Simulation summary

Crystal, Space group, measured, Theory, Result
BaGa2Te4 (barium gallium telluride), "P4/nbm, tetragonal", -, HSE06, "computed smallest direct band-gap energy E_g,dir 1.15 eV"
KZn4P3 (potassium zinc phosphide), "R-3m, rhombohedral", -, HSE06, "computed smallest direct band-gap energy E_g,dir 1.41 eV"
LuBi(PO4)2, "I-4m2, tetragonal", -, HSE06, "computed smallest direct band-gap energy E_g,dir 6.25 eV"
ordered WSe0.5S1.5, "P-3m1, trigonal", -, r2SCAN+rVV10, "computed smallest direct band-gap energy E_g,dir 1.75 eV"
Ra5Sc4O11 (radium scandium oxide), "Cc, monoclinic", -, HSE06, "computed smallest direct band-gap energy E_g,dir 3.24 eV"
Ca3SbN, "Pm-3m, cubic", -, r2SCAN, "computed smallest direct band-gap energy E_g,dir 0.74 eV"
Na2SnCl6 (sodium tin chloride), "P-31m, trigonal", -, r2SCAN+rVV10, "computed smallest direct band-gap energy E_g,dir 2.95 eV"
MgZn2N2 (magnesium zinc nitride), "Pmma, orthorhombic", -, r2SCAN, "computed smallest direct band-gap energy E_g,dir 0.16 eV"
LuOCl, "P4/nmm, tetragonal", -, HSE06, "computed smallest direct band-gap energy E_g,dir 6.27 eV"
Sr2SnSe3, Imm2, -, HSE06, "computed smallest direct band-gap energy E_g,dir 2.33 eV"
CaBe2As2, P-3m1, -, HSE06, "computed smallest direct band-gap energy E_g,dir 2.15 eV"
CuAlTe2, P-4m2, "CuAlTe2 (chalcopyrite, I-42d): band gap = 2.06 eV (300 K)", HSE06, "computed smallest direct band-gap energy E_g,dir 1.68 eV"
Pb3ZnGe3Si2O14, "P321, trigonal", -, r2SCAN, "computed smallest direct band-gap energy E_g,dir 3.62 eV"
ordered BeTe0.25Se0.75, "R3m, rhombohedral", -, HSE06, "computed smallest direct band-gap energy E_g,dir 3.56 eV"
TlBO3, R-3c, -, HSE06, "computed smallest direct band-gap energy E_g,dir 2.87 eV"
Cd4BeTe5, Imm2, -, HSE06, "computed smallest direct band-gap energy E_g,dir 1.78 eV"
Cd4SiS6, "Cc, monoclinic", band gap = 2.75 eV (monoclinic), HSE06, "computed smallest direct band-gap energy E_g,dir 2.58 eV"
K2PdF6, P-3m1, -, HSE06, "computed smallest direct band-gap energy E_g,dir 4.39 eV"
HgWO4, C2/c, -, HSE06, "computed smallest direct band-gap energy E_g,dir 4.01 eV"
Hf2N2Po, "C2/c, monoclinic", -, HSE06, "computed smallest direct band-gap energy E_g,dir 1.56 eV"
Cu2HfCl6 (copper hafnium chloride), "P-3, trigonal", -, HSE06, "computed smallest direct band-gap energy E_g,dir 3.59 eV"
Sr2CeO4, Pbam, -, r2SCAN, "computed smallest direct band-gap energy E_g,dir 2.65 eV"
Tl3SbTeSe2, "P2_12_12_1, orthorhombic", -, HSE06+D3, "computed smallest direct band-gap energy E_g,dir 1.40 eV; ρ 8.13 g/cc; energy above the convex hull of competing phases 20 meV atom⁻¹"
CrVO4-type InPO4, -, -, HSE06, "computed smallest direct band-gap energy E_g,dir 4.75 eV"
Ag2MgF4 (silver magnesium fluoride), "I4/mmm, tetragonal", -, HSE06, "computed smallest direct band-gap energy E_g,dir 3.76 eV"
Cs3Cu3Nb2Te8, C2/c, -, HSE06, "computed smallest direct band-gap energy E_g,dir 2.00 eV"
K2HfCl6 (potassium hafnium chloride), "I4/m, tetragonal", -, HSE06, "computed smallest direct band-gap energy E_g,dir 5.54 eV"